crystal	case	functional	remark	result
a bilayer of MoSiGeN4 (N-Si-N-Mo-N-Ge-N from the bottom) in AbBcBbA BaAcAaB stacking	sites lettered from the bottom, anions in capitals	rev-vdW-DF2	not checked against measurements	van der Waals gap (distance between facing atomic planes) 2.841 angstrom; dipole potential step (upper vacuum relative to lower vacuum) -1130.6 mV; ω_shear (rigid layers) 22.3 cm-1; wavenumber of the rigid-layer breathing mode 31.2 cm-1
a parallel bilayer of MoGe2N4 in AbBcBbA BcCaCcB stacking	sites lettered from the bottom, anions in capitals	rev-vdW-DF2	not checked against measurements	van der Waals gap (distance between facing atomic planes) 2.885 angstrom; dipole potential step (upper vacuum relative to lower vacuum) 106.9 mV; ω_shear (rigid layers) 16.0 cm-1; wavenumber of the rigid-layer breathing mode 26.9 cm-1; difference in mean electrostatic potential at the atomic sites (upper layer minus lower) 105.8 mV
bilayer of GaSe-type GaInS2 (S-In-Ga-S from the bottom) on HfSe2 in AbC AbbA stacking	atomic planes listed from the bottom, A/B/C for anions, layers strained to share one in-plane unit cell	r2SCAN+rVV10	not checked against measurements	van der Waals gap (distance between facing atomic planes) 3.081 angstrom; dipole potential step (upper vacuum relative to lower vacuum) 380.0 mV; ω_shear (rigid layers) 14.8 cm-1; wavenumber of the rigid-layer breathing mode 27.2 cm-1; interlayer electron transfer (bottom to top) 0.61 ×10¹² cm⁻²
antiparallel bilayer in AbC AcB stacking made of CdI2-type ZnBr2 lying on ZrSe2	atomic planes listed from the bottom, A/B/C for anions, layers strained to share one in-plane unit cell	LDA	not checked against measurements	van der Waals gap (distance between facing atomic planes) 2.995 angstrom; dipole potential step (upper vacuum relative to lower vacuum) 197.4 mV; ω_shear (rigid layers) 16.5 cm-1; wavenumber of the rigid-layer breathing mode 32.5 cm-1
bilayer of ZrSSe (S-Zr-Se from the bottom) on ZrS2 in AbC AcB stacking	atomic planes listed from the bottom, A/B/C for anions, layers strained to share one in-plane unit cell	LDA	not checked against measurements	van der Waals gap (distance between facing atomic planes) 2.861 angstrom; dipole potential step (upper vacuum relative to lower vacuum) 12.5 mV; ω_shear (rigid layers) 14.5 cm-1; wavenumber of the rigid-layer breathing mode 38.8 cm-1
SnSSe on ZrS2 with the S plane at the interface (S-Sn-Se upward), AbC AbC stacking	atomic planes listed from the bottom, A/B/C for anions, layers strained to share one in-plane unit cell	rev-vdW-DF2	not checked against measurements; sensitive to the choice of valence shells	van der Waals gap (distance between facing atomic planes) 2.897 angstrom
bilayer of SnSSe (Se-Sn-S from the bottom) on PtSe2 in AbC AcB stacking	atomic planes listed from the bottom, A/B/C for anions, layers strained to share one in-plane unit cell	LDA	not checked against measurements; rough, as the gap is nearly or fully closed	van der Waals gap (distance between facing atomic planes) 2.728 angstrom; dipole potential step (upper vacuum relative to lower vacuum) -9.0 mV; ω_shear (rigid layers) 19.8 cm-1; wavenumber of the rigid-layer breathing mode 26.7 cm-1
bilayer of WSiGeN4 (N-Si-N-W-N-Ge-N from the bottom) on WSi2N4 in AbBcBbA BcCaCcB stacking	atomic planes listed from the bottom, A/B/C for anions, layers strained to share one in-plane unit cell	LDA	not checked against measurements	van der Waals gap (distance between facing atomic planes) 2.995 angstrom; dipole potential step (upper vacuum relative to lower vacuum) -384.2 mV; ω_shear (rigid layers) 14.1 cm-1; wavenumber of the rigid-layer breathing mode 22.8 cm-1
a parallel bilayer of CdCl2 on SnSe2 in AbC AbC stacking	sites lettered from the bottom, anions in capitals, strained to a common lattice	LDA	not checked against measurements	van der Waals gap (distance between facing atomic planes) 2.942 angstrom; dipole potential step (upper vacuum relative to lower vacuum) 109.5 mV; ω_shear (rigid layers) 15.7 cm-1; wavenumber of the rigid-layer breathing mode 29.0 cm-1
bilayer of WSiGeN4 (N-Si-N-W-N-Ge-N from the bottom) on MoSi2N4 in AbBcBbA BcCaCcB stacking	atomic planes listed from the bottom, A/B/C for anions, layers strained to share one in-plane unit cell	LDA	not checked against measurements	van der Waals gap (distance between facing atomic planes) 2.993 angstrom; dipole potential step (upper vacuum relative to lower vacuum) -390.4 mV; ω_shear (rigid layers) 15.6 cm-1; wavenumber of the rigid-layer breathing mode 25.3 cm-1
a bilayer of GaSe-type Ga2SeTe (Te-Ga-Ga-Se from the bottom) on SnSe2 in AbC AccA stacking	sites lettered from the bottom, anions in capitals, strained to a common lattice	optB86b-vdW	not checked against measurements; rough, as the gap is nearly or fully closed; sensitive to the choice of valence shells	van der Waals gap (distance between facing atomic planes) 3.167 angstrom
bilayer of SnSSe (S-Sn-Se from the bottom) on SnSSe (Se-Sn-S from the bottom) in AcB CaB stacking	bottom-up stacking notation, uppercase anions	LDA	not checked against measurements	van der Waals gap (distance between facing atomic planes) 2.681 angstrom; dipole potential step (upper vacuum relative to lower vacuum) -49.6 mV; ω_shear (rigid layers) 22.3 cm-1; wavenumber of the rigid-layer breathing mode 32.1 cm-1; difference in mean electrostatic potential at the atomic sites (upper layer minus lower) -54.1 mV
bilayer van der Waals heterostructure of MgCl2 on GaS in the antiparallel AbbA BaC configuration	atomic planes listed from the bottom, A/B/C for anions, layers strained to share one in-plane unit cell	optB86b-vdW	not checked against measurements	van der Waals gap (distance between facing atomic planes) 3.152 angstrom; dipole potential step (upper vacuum relative to lower vacuum) 95.4 mV; ω_shear (rigid layers) 17.8 cm-1; wavenumber of the rigid-layer breathing mode 38.2 cm-1
a bilayer of WSSe (Se-W-S from the bottom) on WSSe (S-W-Se from the bottom) in AbA BcB stacking	at +4% biaxial strain, sites lettered from the bottom, anions in capitals	rev-vdW-DF2	not checked against measurements; sensitive to the choice of valence shells	van der Waals gap (distance between facing atomic planes) 3.171 angstrom
In2SeTe bilayer of GaSe-type layers in AbbA BaaB stacking, the lower layer Se-In-In-Te and the upper Te-In-In-Se from the bottom	bottom-up stacking notation, uppercase anions	LDA	not checked against measurements	van der Waals gap (distance between facing atomic planes) 3.172 angstrom; ω_shear (rigid layers) 13.3 cm-1; wavenumber of the rigid-layer breathing mode 24.3 cm-1
parallel two-layer stack with HfSe2 (AbC) below and CdCl2 (AbC) above	atomic planes listed from the bottom, A/B/C for anions, layers strained to share one in-plane unit cell	r2SCAN+rVV10	not checked against measurements	van der Waals gap (distance between facing atomic planes) 3.093 angstrom; dipole potential step (upper vacuum relative to lower vacuum) 61.6 mV; ω_shear (rigid layers) 15.0 cm-1; wavenumber of the rigid-layer breathing mode 29.1 cm-1; interlayer electron transfer (bottom to top) -1.40 ×10¹² cm⁻²
bilayer of SnSSe (Se-Sn-S from the bottom) on SnS2 in AbC AcB stacking	atomic planes listed from the bottom, A/B/C for anions, layers strained to share one in-plane unit cell	LDA	not checked against measurements	van der Waals gap (distance between facing atomic planes) 2.773 angstrom; dipole potential step (upper vacuum relative to lower vacuum) -157.5 mV; ω_shear (rigid layers) 23.3 cm-1; wavenumber of the rigid-layer breathing mode 32.7 cm-1
bilayer of boron phosphide on WSSe (Se-W-S from the bottom) in AbA Bc stacking	atomic planes listed from the bottom, A/B/C for anions, layers strained to share one in-plane unit cell	LDA	not checked against measurements	van der Waals gap (distance between facing atomic planes) 3.188 angstrom; dipole potential step (upper vacuum relative to lower vacuum) -509.3 mV; ω_shear (rigid layers) 29.8 cm-1; wavenumber of the rigid-layer breathing mode 57.0 cm-1